Calculated properties

Q: What does RPBE//rev-vdW-DF2 give for the reaction CCCC* → 2 C2* on Al-terminated Al3Ta(110) (remark: not checked against measurements)?
A: The reaction energy (each species adsorbed separately) is 0.09 eV.

Q: What does optB88-vdW//rev-vdW-DF2 give for the loss of one H atom from adsorbed NH₃ to the Ru(101̄5) surface, leaving NH₂* and H*, at an oxygen precoverage of 8.9 atoms per nm² (cell cross-section 1.35 nm^2) (remark: the same calculation in rev-vdW-DF2 missed its lab check on clean surfaces' barriers; the barrier may be too high, as the path starts above the reactants' lowest state; the layer rearranges into a higher form than its reference, and a lower one may exist; the search may have missed a lower arrangement of the layer)?
A: The energy of the transition state less that on the clean surface, both relative to the gas is 0.52 eV.

Q: What does scalar-relativistic r2SCAN give for an isolated pair of neutral Ru and Xe atoms (lowest electronic state found)?
A: The highest occupied orbital energy (1.4 Å apart) is -5.45 eV, the highest occupied orbital energy (1.5 Å apart) is -4.81 eV, the highest occupied orbital energy (1.6 Å apart) is -4.32 eV, the highest occupied orbital energy (1.8 Å apart) is -4.30 eV, the highest occupied orbital energy (2 Å apart) is -4.10 eV and the highest occupied orbital energy (2.2 Å apart) is -3.81 eV.

Q: What does rev-vdW-DF2//r2SCAN+rVV10 give for the reaction SiH2Cl* → SiH2* + Cl* (decomposition of an adsorbed fragment; the group's Cl moves to a surface Si atom that is three or more bonds from its site, and its Si atom bonds to a surface Si atom that is two bonds from its site) at the two atoms of one dimer (Si-SiH2Cl and Si-Cl) on otherwise clean 2×1-reconstructed Si(001) under an in-plane strain of −1.5% (periodic surface cell, 2.29 nm²) (remark: not checked against measurements; a state with two lone dangling bonds may have a lower, spin-polarized form)?
A: The reaction energy is -0.31 eV.